Computed values

Hf$_4$S (P2/c) by r2SCAN meta-GGA -> ħω_p (minimum over directions) 2.36 eV, ω$_p$ (maximum over directions) 2.90 eV, a-axis plasma energy ħω_p 2.90 eV, plasma energy along the b direction 2.36 eV, plasma frequency ω$_p$ along c 2.44 eV, √⟨v_F²⟩ 3.20 10⁵ m/s
Ga$_2$BaSiSe$_6$ (P1) by r2SCAN, at 300 K with vibrations -> equilibrium volume at 300 K (r2SCAN + phonons) 27.30 Å³/atom